At the PBEsol level, the α-yttrium dicarbide(100) surface (film thickness 7.2 Å) shows a work function of 3.38 eV.
According to LDA, PdSe2 in Pa-3 has a formation energy of -0.30 eV/atom.